Calculated properties

product complex of the gas-phase protolysis Rh(Me-amd)(CO)2 + CH3OH → Rh(CH3O)(CO)2 + HMe-amd, singlet; HMe-amd: N,N'-dimethylacetamidine, Me-amd: N,N'-dimethylacetamidinate / ωB97M-V//ωB97X-D3(BJ) (remark: not checked against measurements) / enthalpy at 298 K relative to the separated reactants: -42.4 kJ/mol
gas-phase reaction Al(N(CH3)2)2(hfac) → AlH(N(CH3)2)(hfac) + CH3NCH2, hfac: hexafluoroacetylacetonate / transition-state theory on CCSD(T)//PBE0-D3(BJ) with Lindemann falloff (remark: the same calculation in ωB97M-V missed its lab check on main-group rates) / log10 of the rate constant in s⁻¹ (300 °C, in 100 Pa of N2): -7.5
amorphous In-Ga-Zn-O (In:Ga:Zn = 1:1:2), Ga atom (bonded to 4 O at 1.82 to 1.87 Å) (the higher in coupling of 2 such), undefected host, quenched structure no. 6 / LAK on r2SCAN geometries (remark: such values missed their lab check; a learned potential made the glass; the sign means little, as η is near 1) / quadrupole coupling C_Q of ⁷¹Ga: 14.4 MHz
NTa2 (P-31m), titanium interstitial / PBEsol on r2SCAN geometries (remark: not checked against measurements; a lower, disordered structure isn't counted) / solution energy (against bulk Ti): 6.97 eV
MgO (Fm-3m), complex of a boron dopant on a magnesium site and a fluorine dopant on an oxygen site, energetically preferred configuration in each charge state / r²SCAN (remark: not checked against measurements) / transition level above valence band (+1/0): 4.83 eV / pressure coefficient of the transition level's height above the valence band (+1/0): 44 meV/GPa / pressure coefficient of the transition level's depth below the conduction band (+1/0): 18 meV/GPa
a-InGaZnO4 at a low density of 4.75 g/cm³, O vacancy (charge +1; the missing O was bonded to 2 In and 1 Ga; nearest metals Ga at 1.9 Å, In at 2.0 Å, In at 2.5 Å, Ga at 3.3 Å and In at 3.7 Å) / LAK on r2SCAN geometries (remark: not checked against measurements; a learned potential made the glass; this form is never the stable one in HSE06) / standard deviation of the whole ESR pattern from In, Ga and H hyperfine splittings: 243.0 mT / standard deviation of the whole ESR pattern from In, Ga and H hyperfine splittings (without the nucleus that adds most): 19.7 mT / participation ratio of the spin (as a share of a cell of about 170 atoms): 0.053
α-quartz GeO2 (P3_121), boron dopant on a germanium site, energetically preferred configuration in each charge state / r²SCAN (remark: not checked against measurements) / relaxation volume (charge 0): -9.9 Å³
amorphous SiO2 film surface with an areal OH density of 4.1/nm², reaction [C2H5O]* + MoF6 → F* + [C2H5O]MoF5 at a full inhibitor layer of ethanol (bound by EtOH + OH* → C2H5O* + H2O; 3.4 per nm²), surface cell area 1.45 nm² / optB88-vdW//r2SCAN+rVV10 (remark: not checked against measurements; one patch of a glass that a learned potential made; the slab has a lower form) / transition-state energy (relative to the separated reactants): 0.38 eV / activation barrier (from the adsorbed state): 0.88 eV / reaction energy (from the separated reactants to the adsorbed products): -1.15 eV / reaction energy (from the separated reactants to the separated products): -0.37 eV
clean NiSi(010) surface (indexed in Pnma with b as the shortest axis), Cl atom (in CH3AlCl; bonded to Al, and to Ni of the surface) of reacted AlMe2Cl (split into CH3AlCl (on Ni and Si) and CH3 (on Si)), coverage 0.89 × 10¹⁴ cm⁻² / RPBE ΔSCF on r2SCAN+rVV10 geometries (remark: its lab check passed, but had no case like this; the thin slab distorts; the surface is metastable, as it has a lower form; other products may be lower) / core-level Cl 2p3/2 binding energy (from the Fermi level, calibrated to one measured line): 198.86 eV
isolated neutral Li–Ba atom pair, lowest-lying state found, unrestricted orbitals / scalar-relativistic ωB97M-V (remark: unlike r2SCAN's) / net number of unpaired spins (0.1 Å apart): 1 / net number of unpaired spins (0.4 Å apart): 1 / net number of unpaired spins (0.5 Å apart): 1 / net number of unpaired spins (2.2 Å apart): 1 / net number of unpaired spins (2.4 Å apart): 1
interstitial H near SiO2 on Si-strained Si0.5Ge0.5(001), depth of 1.8 Å in amorphous SiO2 from interface 1, 1 Si neighbor(s) in charge state +1, 1 Si neighbor(s) in charge state -1 / HISS (remark: one site in one model; the same calculation in HSE06 missed its lab check) / effective correlation energy U (charge 0): 0.79 eV
short-circuited metal-insulator-metal stack (metal: Mo(111), insulator: wurtzite AlN(0001)), thickness 8 cation planes, bcc-Mo strained in plane to the ferroelectric, atomically sharp interfaces, monodomain / r2SCAN+rVV10 (remark: not checked against measurements) / mean out-of-plane polar cation-anion offset in the bulk: 0.59 Å
AsGa (F-43m), tin on an arsenic site at a coherent twin boundary (CTB) on (111), rotation twin, charge state -1, relative to the same bulk site on the lower-energy side of the polar boundary / r2SCAN (VASP) (remark: not checked against measurements; uncertain by about 0.005 eV from the potential step across the fault) / site energy (1.2 Å from the fault's middle towards the cation face, in hexagonal stacking): -0.013 eV / site energy (2.1 Å from the fault's middle towards the anion face, in cubic stacking): -0.001 eV / site energy (4.5 Å from the fault's middle towards the cation face, in cubic stacking): 0.000 eV / site energy (5.3 Å from the fault's middle towards the anion face, in cubic stacking): -0.001 eV
product complex of the gas-phase reaction Si(CH3)3(OCH3) + Si(OH)(NH2)3 → Si(CH3)3(OSi(NH2)3) + CH3OH, singlet; second reactant: a molecular model of a silanol on nitride; surface modeled: silicon nitride / ωB97X-D3(BJ) / entropy at 298 K and 1 bar relative to the separated reactants: -173.4 J/(mol K) / total Hirshfeld charge on the first reactant's atoms: -0.01 e
isolated neutral Tc–Ba atom pair, lowest-energy electronic solution found, head-on encounter, energy as E_CM / scalar-relativistic Hartree-Fock (remark: not checked against measurements) / distance of closest approach (at 10 eV): 1.812 Å / distance of closest approach (at 30 eV): 1.529 Å / distance of closest approach (at 100 eV): 1.242 Å / distance of closest approach (at 300 eV): 0.984 Å / distance of closest approach (at 1000 eV): 0.719 Å / distance of closest approach (at 3000 eV): 0.517 Å
dissociation of adsorbed Al(N(CH3)3) into Al* and N(CH3)3* on Ni(111) / harmonic transition-state theory on RPBE//rev-vdW-DF2 / log10 of the forward rate constant in s⁻¹ (200 °C): 3.2 / log10 of the forward rate constant in s⁻¹ (300 °C): 5.0 / log10 of the forward rate constant in s⁻¹ (400 °C): 6.2 / log10 of the backward rate constant in s⁻¹ (300 °C, per site at unit coverages): 12.1